crystal & symmetry & functional & result \\
\hline
tetragonal La2Ir4AlGe3 & #115 & DFT (r2SCAN) & mean atoms-in-molecules (AIM) charge on La 1.63 e; mean atoms-in-molecules (AIM) charge on Ir -1.45 e; mean atoms-in-molecules (AIM) charge on Al 1.88 e; mean atoms-in-molecules (AIM) charge on Ge 0.22 e \\
monoclinic La4MgAl & #12 & DFT (r2SCAN) & atomic volume 32.5 Å^3/atom \\